With MS2, we obtain for CaAg4P2 (No. 166) a DOS near EF (about ±0.2 eV) of 0.101 states/eV per atom.